DFT results

We ran HISS on interstitial carbon close to the interface of SiO<sub>2</sub> with the (1-100) face of 4H-SiC (0.6 Å from interface 2 on the a-SiO<sub>2</sub> side, q = +2: 1 O + 1 Si neighbours, q = -2: 3 Si neighbours) (remark: one site in one model; includes a wider rearrangement of the stack; the same calculation in HSE06 missed its lab check) and found that its transition level above valence band of 4H-SiC (0/-1) is 3.18 eV.